First-principles data

* amorphous InGaZnO4 (cooled at 270 K/ps), O atom (bonded to 2 Ga and 1 Zn; 3.11 Å from the defect) at an O vacancy (charge 0; the missing O was bonded to 2 In, 1 Ga and 1 Zn; nearest metals Ga at 1.5 Å, Zn at 2.2 Å, In at 2.3 Å, In at 2.8 Å and Ga at 3.3 Å): HSE06 on r²SCAN geometries (remark: such values missed their lab check; a learned potential made the glass) quadrupole coupling C_Q of ¹⁷O 5.21 MHz